Simulation summary

With r²SCAN on r²SCAN+rVV10 geometries, we obtain for a C atom (in C4H12NSi; bonded to 3 H and Si; one of 2 alike) of reacted SiMe2(NMe2)2 (split into C4H12NSi (on Hf and O) and C2H6N (on Hf)) on bare monoclinic HfO2(-111) (coverage 0.76 per nm²) (remark: other products may be lower) a Bader charge of C (ground state) of -0.77 e, a Bader charge of C (with the core hole, counting its charge) of -1.42 e, an adsorbate's gain of Bader electrons with the core hole (which overstates the charge transfer) of 0.16 and a range of the initial-state C 1s shifts over the like atoms (highest less lowest) of 0.19 eV.

With HSE06, we obtain for a substitutional lanthanum impurity at the aluminum site in sapphire (Al2O3) (using elemental reference phases for the atomic chemical potentials) (remark: a hybrid suits this metal reservoir poorly; not checked against measurements) a formation energy with Fermi level in mid gap of 3.28 eV, a most stable charge with Fermi level in mid gap of 0.00 e, a formation energy with Fermi level at valence band top (charge +2) of 2.08 eV, a formation energy with Fermi level at valence band top (charge +1) of 2.57 eV and a formation energy with Fermi level at valence band top (charge 0) of 3.28 eV.

With ωB97X-D3(BJ), we obtain for gaseous Mo(O)MeCl (name: chloro(methyl)oxomolybdenum) a zero-point energy of 1.064 eV, a lowest harmonic wavenumber of 91 cm-1 and a highest harmonic wavenumber of 3143 cm-1.

With ωB97M-V without VV10//ωB97X-D3(BJ), we obtain for gaseous SnF(OH) (name: fluoro(hydroxo)tin) a dipole moment of 1.94 D.

With DD-PBE0 on HSE06 geometries, we obtain for the arsenic-hydrogen pair (As_Si–H_i) in α-quartz SiO2 [P3221, #154] (charge +1, spin 1/2, about C1 symmetry, nucleus: As with 4 O at 1.71 to 2.20 Å, part of the defect and with the most spin) (remark: this charge is never the stable one) a quadrupole coupling eQVzz/h of ⁷⁵As of -81.8 MHz and a net spin on the atom (in its Voronoi cell) of 0.417 electrons.

With PBEsol + defect scattering theory, we obtain for a substitutional phosphorus impurity at the silicon site in PtSi [Pnma, #62] (remark: not checked against measurements; the crystal distorts easily, so it may depend on the cell) a residual resistivity in the dilute limit (averaged over directions) of 8.61 μΩ cm per at.%, a residual resistivity in the dilute limit (along a) of 9.13 μΩ cm per at.%, a residual resistivity in the dilute limit (along b) of 7.46 μΩ cm per at.% and a residual resistivity in the dilute limit (along c) of 9.24 μΩ cm per at.%.

With r2SCAN, we obtain for an In atom (neighbours O at 2.00, 2.06, 2.08 and 2.12 Å; nearest metal Ga at 3.15 Å; 2.1 Å from the defect) at an O vacancy (charge +2; the missing O was bonded to 3 In and 1 Zn; nearest metals In at 2.1 Å, Zn at 2.1 Å, In at 2.3 Å, In at 2.7 Å and In at 3.3 Å) in amorphous phase of In-Ga-Zn-O with 2:1:2 cation stoichiometry (remark: not checked against measurements; a learned potential made the glass; without the cell's charged background, about 0.2 eV higher per unit of positive charge; with the core hole its sign may differ) an initial-state In 1s binding-energy shift (relative to its element's mean in the defect-free film) of 0.61 eV and an initial-state In 1s binding-energy shift (relative to the same atom without the defect) of 0.61 eV.

With ωB97M-V/SMD//B3LYP-D4, we obtain for Ti–O bond cleavage by F⁻ in the titanium silicate cluster model Ti(OH)3-OSi(OH)3 in aqueous solution (3 added explicit waters, c(etchant) = 1 mol/L, via initial addition of the new group to the metal) (remark: this method missed its lab check; includes the metal's uptake of water; the metal may hold too few waters; forms with a further bridge, which can be much lower, were left out) a Gibbs energy of the reactant complex relative to the separated reactants (25 °C) of -0.7 kJ/mol, a Gibbs energy of the first transition state relative to the separated reactants (Ti-F forms, 25 °C) of 12.8 kJ/mol, a Gibbs energy of the first intermediate relative to the separated reactants (with the bond whole and a new group other than water on the metal, 25 °C) of -25.3 kJ/mol, a Gibbs energy of the second transition state relative to the separated reactants (2 H transfers, 25 °C) of 20.7 kJ/mol, a Gibbs energy of the second intermediate relative to the separated reactants (with the bond whole and a new group other than water on the metal, 25 °C) of 3.1 kJ/mol and a Gibbs energy of the third transition state relative to the separated reactants (Ti-O breaks, 25 °C) of 9.4 kJ/mol.

With PBEsol, we obtain for Rh3Te8 [R-3] (r2SCAN structure) (remark: without dispersion, so weakly bound layers or chains may lie too far apart) a mean Fermi velocity of 4.30 ×10⁵ m/s.

With r2SCAN, we obtain for the magnesium-hydrogen pair (Mg_Si–H_i) in 4H-SiC [P63mc, #186] (4H polytype, charge 0, C1 but nearly Cs symmetry, atom: the defect's H, with 1 C and 1 Mg as neighbours) a bond angle C-H-Mg of 132 degrees.

Calculations on wurtzite GaN with Sr on 12.5% of the cation sites and Hf on 12.5% of the cation sites (stress-free, one quasi-random Ga36Sr6Hf6N48 cell) with PBEsol (remark: the same calculation in r2SCAN+rVV10 missed its lab check) yield an optical permittivity perpendicular to c of 6.51 and an optical permittivity along c of 6.66.

Calculations on gaseous ScCl2(NEt2) with PBE0-D3(BJ) yield a Sc-Cl distance (centre to ligand) of 2.317 Å, a Sc-N distance (centre to ligand) of 1.947 Å, an intrinsic atomic orbital charge on the central Sc of 1.29 e and a Bader charge on the central Sc of 1.98 e.

Calculations on interstitial N in bixbyite In2O3 [Ia-3] (charge +2, C1 symmetry, local vibrational mode: the highest of 3) with r2SCAN (remark: its lab check passed, but had no case like this) yield an isotope shift of the harmonic wavenumber (¹⁵N in place of ¹⁴N at the defect's N) of -24.0 cm-1.

With PBE0-D3(BJ), we obtain for the gas-phase reaction HfI4 → HfI3 + I a Hf-I distance to the leaving ligand in the reactant of 2.662 Å, a total Wiberg-Mayer bond order to the leaving ligand of 1.19, a relaxed force constant of the bond that breaks of 180 N/m, a Bader charge on the leaving ligand in the reactant of -0.51 e and an electronic dissociation energy to unrelaxed fragments of 410 kJ/mol.

Calculations on the fcc Ir(111) / D022 Al3Ti(112) junction (bottom-up sequence, lattice matching 13:3 (surface cells), largest strain 2.3%, in-plane rotation of close-packed rows 21° per successive crystal) with RPBE (remark: the same calculation in r2SCAN missed its lab check; an idealized interface) yield a work of adhesion (between the lower Ir and the upper Al3Ti) of 3.70 J/m².

Calculations on the reaction O-H* + MoO2Cl2 → O-MoO2Cl* + HCl at a full inhibitor layer of (dimethylamino)trimethylsilane (bound by SiMe3(NMe2) + H* → SiC3H9* + C2H7N; 2.7 per nm²) on W native oxide, modeled as a-WO3 with 4.1 OH/nm² (1.46 nm² slab cell, gas phase at 10 Pa) with transition-state theory on HSE06-D3(BJ)//r²SCAN+rVV10 (remark: not checked against measurements; from a constrained structure, not a true saddle; one patch of a glass that a learned potential made; the products lie above the transition state; with estimated vibrations) yield a log10 of the net rate per site in s⁻¹, ignoring competing reactions (250 °C) of -10.8, a log10 of the net rate per site in s⁻¹, ignoring competing reactions (400 °C) of -8.0 and a log10 of the net rate per site in s⁻¹, ignoring competing reactions (550 °C) of -6.4.

With ωB97M-V/SMD//B3LYP-D4, we obtain for the second transition state in the aqueous cleavage of the Si-O bond of Si(OH)3-OAl(OH)3⁻ (a cluster model of a silicate of Al) by H3PO4 (3 further explicit waters, etchant at 1 mol/L, associative path; at this point: H transfer) a Si-O Wiberg bond order (bond to the leaving group) of 0.61, an intrinsic atomic orbital charge on the central Si of 1.87 e and an intrinsic atomic orbital charge on the leaving O of -0.97 e.

With r²SCAN on HSE06 geometries, we obtain for a native oxygen interstitial in ZnGaInO4 [P2/m, #10] (Ga and Zn arranged in rows, +1 charge state, total spin 1/2, symmetry close to Cs) (remark: the state is in doubt) a net spin on all the Ga atoms of 0.00 electrons, a net spin on all the In atoms of 0.01 electrons, a net spin on all the O atoms of 0.99 electrons and a net spin on all the Zn atoms of 0.00 electrons.

Calculations on perovskite-phase SrTiO3 with Ca occupying 4 of the Sr sites in 8 formula units (one special quasirandom structure, (001) film biaxially strained by 0%, Pm phase, pseudocubic a ≤ b) with r²SCAN+rVV10 (remark: not checked against measurements; the perovskite cell's tilts and polarity may come from its cation order; for one orientation of the dopants; omits the quantum motion that keeps real SrTiO3 non-polar; includes local shifts around the defects) yield a mean polar displacement of Ti along a of 0.127 Å, a mean polar displacement of Ti along b of 0.025 Å and a mean polar displacement of Ti along c of 0.000 Å.

With RPBE ΔSCF on r²SCAN+rVV10 geometries, we obtain for a C atom (in C6H18HfN3; bonded to 3 H and N; one of 6 alike) of reacted Hf(NMe2)4 (split into C6H18HfN3 (on Mo and O) and C2H6N (on Mo)) on Mo(110), with half a layer of O in threefold hollows (2×1) (coverage 0.89 per nm²) (remark: its lab check passed, but had no case like this; other products may be lower) a core-level C 1s binding energy (from the Fermi level, calibrated to one measured line) of 285.27 eV.

Calculations on SnO2 (P42/mnm) with Mo on 6.25% of the Sn sites (1.7×10²¹ cm⁻³) (periodic array of neutral dopants, at the undoped r2SCAN lattice, no spin-orbit coupling) with LAK on r²SCAN geometries (remark: not checked against measurements) yield a share of the conduction band edge on Mo of 1.2 % and a spin splitting of the conduction band edge (minority minus majority) of 0.016 eV.

With optB88-vdW//rev-vdW-DF2, we obtain for surface decomposition of Ru(C2H5)* to Ru* + C2H5* over Ru(10-15) (remark: this method puts whole depositions too far uphill) a reaction energy (each species adsorbed separately) of 0.04 eV.

With r2SCAN, we obtain for interstitial H next to interstitial H in wurtzite AlN [P63mc] (in its lowest form at each charge) (remark: not checked against measurements) a relaxation volume (charge 0) of 4.7 Å³, a slope of the formation energy with tensile biaxial strain in the (001) plane (charge 0) of -83 meV/% and a slope of the formation energy with tensile strain under uniaxial stress along [100] (charge 0) of -30 meV/%.

Calculations on the etch step (*Si)SiF3 + HF(g) + H2O(g) → *SiH + H2O(g) + SiF4(g) (HF breaking the last Si-Si back bond, with H2O as the proton's relay) on (111)-oriented silicon in which every top surface atom carries one H atom (A_cell = 1.15 nm²) with r²SCAN+rVV10 yield a zero-point correction to the activation barrier (from the adsorbed state) of -0.01 eV, a zero-point correction to the transition-state energy (relative to the separated reactants) of 0.15 eV, a zero-point correction to the co-adsorption energy of both molecules before reaction of 0.16 eV and a zero-point correction to the reaction energy (from the separated reactants to the separated products) of 0.02 eV.

Calculations on wurtzite-type GaN with gadolinium substituted on 16.7% of the cation sites ((0001) film, -2% biaxial strain, Ga40Gd8N48 SQS cell, homogeneous polarization switching via the h-BN-like structure) with HSE06 on r²SCAN+rVV10 geometries (remark: 4f levels left out) yield a theoretical band gap (at the transition state) of 2.6 eV.

Calculations on tetragonal (P42/nmc) HfO2 with La on 6.25% of the cation sites and Ta on 6.25% of the cation sites (clamped to the polar phase's (001) plane at -2% biaxial strain, in its own lowest orientation, one quasi-random Hf28La2Ta2O64 cell) with HSE06 on r²SCAN+rVV10 geometries (remark: not checked against measurements; the tetragonal cell is distorted, and is tetragonal only on average) yield a theoretical band gap (counting any defect levels) of 5.6 eV.

Calculations on the decomposition of adsorbed Mo(HF)(NH) to adsorbed Mo(NH) and HF over the Mo/N-terminated (001) surface of β-Mo2N with harmonic transition-state theory on rev-vdW-DF2 (remark: this method missed its lab check on barriers) yield a log10 of the forward rate constant in s⁻¹ (200 °C) of 8.7, a log10 of the forward rate constant in s⁻¹ (300 °C) of 9.5 and a log10 of the forward rate constant in s⁻¹ (400 °C) of 10.0.

Calculations on the gas-phase dissociative ionization e⁻ + OCH3 → CH3 + O⁺ + 2 e⁻ (parent molecule: methoxy radical) with B2GP-PLYP-D3(BJ)//ωB97X-D3(BJ) (remark: not checked against measurements) yield a thermochemical threshold energy at 0 K of 17.38 eV.

With ωB97M-V/SMD//B3LYP-D4 with 12 explicit outer waters, we obtain for the aqueous [Sr(SO4)(H2O)7] complex (capped square antiprismatic, singlet, ligand bound by 2 sulfuryl O; ligand, in any protonation state: sulfate) a total intrinsic atomic orbital charge on the outer waters of -0.13 e.

With LDA, we obtain for perovskite-phase SrTiO3 with Ba occupying 4 of the Sr sites in 8 formula units (one quasi-random cell, (110) film at +2% biaxial strain, space group Cc, pseudocubic axes a ≤ b) (remark: the same calculation in r2SCAN+rVV10 missed its lab check; for one orientation of the dopants; the cell is polar, so this may be a frozen ferroelectric's response; r2SCAN+rVV10 missed a lab check of how strain shifts anatase's soft mode; omits the quantum motion that keeps real SrTiO3 non-polar) a soft-mode frequency along a of 80 cm-1, a soft-mode frequency along b of 80 cm-1, a soft-mode frequency along c of 80 cm-1, a soft-mode share of the ionic permittivity along a of 0.18, a soft-mode share of the ionic permittivity along b of 0.18 and a soft-mode share of the ionic permittivity along c of 0.19.

Calculations on the reaction Si-O + HCl → Si-Cl + H-O of one molecule with one Si-O bond in carbon-doped oxide (SiCOH) with one CH3 per Si (amorphous Si22C22O33H66 model) (one typical bond, r = 1.61 Å, θ(Si–O–Si) = 149°, nearest neighbors of attacked Si: 3 O and 1 C, of leaving O: 2 Si) with transition-state theory on r²SCAN+rVV10 (remark: not checked against measurements; the glass is a bond-switching model; rough, as the saddle's unstable mode wasn't resolved; no tunnelling or back reaction) yield a log10 of the prefactor in s⁻¹ (including the zero-point term, 900 °C) of 11.4.

With HSE06 on r²SCAN geometries, we obtain for an O atom (neighbours Zn at 1.87 Å (which has 3 O), Zn at 1.97 Å (4 O), In at 2.05 Å (6 O); 4.19 Å from the defect) at an O vacancy holding one H (charge 0; as H on metal; the missing O was bonded to 1 Ga and 2 Zn; nearest metals Ga at 1.8 Å, Zn at 2.1 Å, Zn at 2.7 Å, Zn at 2.8 Å and Zn at 3.7 Å) in amorphous In-Ga-Zn oxide (In:Ga:Zn = 1:1:2) (remark: a learned potential made the glass; it may ionize in a larger cell; this form is never the stable one in HSE06) a net s spin on the atom (in its PAW sphere) of 0.007 electrons and a net p spin on the atom (in its PAW sphere) of 0.054 electrons.